## ordered Sn0.5Ge0.5Te(110) surface in P4/mmm, film thickness 15.3 Å
PET-MAD-S 1.6 (machine-learned potential) results
surface energy: 0.2 J m-2

## CaAl2Ge2(11-20) surface in P-3m1, film thickness 8.4 Å
revPBE+D3(BJ) results
remark: doubtful: it includes the strain energy of another functional's geometry
surface energy: 1.2 J m-2

## ordered Hg0.5Mg0.5Te(11-20) surface in R3m, film thickness 9.2 Å
r²SCAN+D4+SOC results
remark: doubtful: it includes the strain energy of another functional's geometry
surface energy: 0.3 J m-2

## L12 Zr3Al(111) surface, film thickness 7.6 Å
PBEsol results
remark: doubtful: it includes the strain energy of another functional's geometry
surface energy: 1.9 J m-2

## cubic strontium disilicide(001) surface, film thickness 9.8 Å
r²SCAN+D3(BJ) results
surface energy: 1.1 J m-2

## NiAs2 (nickel diarsenide) in Fm-3m, (111) surface plane, film thickness 10.2 Å
PBE results
surface energy: 0.6 J m-2

## CaAlAs in P3m1, (11-20) surface, 4.0 Å film
PBEsol results
surface energy: 0.8 J m-2

## SiO2 (silica) in I-4, (110) surface plane, film thickness 12.5 Å
AM05 results
remark: doubtful: it includes the strain energy of another functional's geometry
surface energy: 1.7 J m-2
observed: SiO2 (amorphous): mean surface energy = 0.26 J/m² (siloxane (Si-O-Si) surface)

## CoFe in Pm-3m, (110) surface, 4.0 Å film
r2SCAN results
remark: doubtful: it includes the strain energy of another functional's geometry
surface energy: 2.7 J m-2

## CdHgS2 in R3m, (11-20) surface, 4.2 Å film
PET-OMat-S (machine-learned potential) results
surface energy: 0.2 J m-2

## Y2Sc3N5 in Immm, (010) surface, 4.7 Å film
PET-OMat-S (machine-learned potential) results
surface energy: 0.9 J m-2

## MgAl4(010) surface in P-1, film thickness 18.8 Å
PBEsol results
surface energy: 1.0 J m-2

## CaCd2P2(11-20) surface in P-3m1, film thickness 6.4 Å
SevenNet-l3i5 (machine-learned potential) results
surface energy: 0.6 J m-2

## FeB-type titanium monosilicide(100) surface in Pnma, film thickness 16.3 Å
PET-OMat-S (machine-learned potential) results
surface energy: 2.3 J m-2

## rock-salt indium nitride(110) surface in Fm-3m, film thickness 6.6 Å
PBE results
surface energy: 1.3 J m-2

## ZrMoCN(11-20) surface in P3m1, film thickness 6.0 Å
PET-OMat-S (machine-learned potential) results
surface energy: 2.2 J m-2

## TiP-type HfAs(11-20) surface in P63/mmc, film thickness 5.6 Å
PBEsol results
surface energy: 1.7 J m-2

## NbWSi4(100) surface in Cmmm, film thickness 6.8 Å
PET-OMat-S (machine-learned potential) results
surface energy: 1.9 J m-2

## Na2AgSn(10-10) surface in P63/mmc, film thickness 4.2 Å
PBE results
surface energy: 0.4 J m-2

## ordered TiSn0.5Ge0.5O4(010) surface in Immm, film thickness 9.8 Å
PBE results
remark: doubtful: it includes the strain energy of another functional's geometry
surface energy: 1.0 J m-2

## L10 NiCu in P4/mmm, (101) surface, 10.0 Å film
PBE results
remark: doubtful: it includes the strain energy of another functional's geometry
surface energy: 1.9 J m-2

## ordered Rb0.5K0.5Br0.5I0.5(110) surface in P4/mmm, film thickness 3.5 Å
PET-OMat-S (machine-learned potential) results
surface energy: 0.1 J m-2

## MoGeSi(010) surface in Fdd2, film thickness 6.6 Å
LDA results
remark: doubtful: it includes the strain energy of another functional's geometry
surface energy: 1.9 J m-2

## ordered Ge0.5Si0.5O2(100) surface in Pmn21, film thickness 7.0 Å
SevenNet-0+D3(BJ) (machine-learned potential) results
surface energy: 2.5 J m-2

## Heusler LiPd2Ge(110) surface in Fm-3m, film thickness 8.5 Å
WC results
remark: doubtful: it includes the strain energy of another functional's geometry
surface energy: 1.0 J m-2

## ordered CdS0.5Se0.5(11-20) surface in P3m1, film thickness 6.3 Å
LDA results
remark: doubtful: it includes the strain energy of another functional's geometry
surface energy: 0.5 J m-2

## wurtzite AlP in P63mc, (10-10) surface, 13.4 Å film
r2SCAN results
remark: doubtful: it includes the strain energy of another functional's geometry
surface energy: 0.9 J m-2

## ZrWC in P3m1, (11-20) surface, 7.9 Å film
PET-MAD-S 1.6 (machine-learned potential) results
surface energy: 2.9 J m-2

## IrO2 (iridium oxide) in P42/mnm, (100) surface plane, film thickness 13.5 Å
PBEsol results
surface energy: 2.2 J m-2

## Ba2LaTaO6(010) surface in C2/m, film thickness 6.1 Å
PBE results
surface energy: 0.9 J m-2

## ordered Hf0.5Ti0.5O2(010) surface in P21/m, film thickness 3.6 Å
PBE results
surface energy: 0.4 J m-2

## B2NP(11-20) surface in R3m, film thickness 8.7 Å
PBEsol results
surface energy: 0.6 J m-2